Calculated properties

crystal, space group, case, theory, remark, result
monoclinic TaLaBa₂O₆, "P2₁/c, No. 14", "vacancy on the O sublattice (VO), Wyckoff 4e, x = 0.2, y = 0.0, z = 0.27", DD-RSH-CAM, further charges may be stable, ε(2+/+) − E_v 4.34 eV; E_c − ε(2+/+) 1.97 eV; ε(+/0) − E_v 5.22 eV; E_c − ε(+/0) 1.10 eV
monoclinic Nb₃MnO₆ (101̄) surface, "C2/m, No. 12", "terminated by 4 O, with a half layer of Mn and Nb beneath, from the bulk band edges", DFT (r2SCAN), -, CBM depth below vacuum 3.7 eV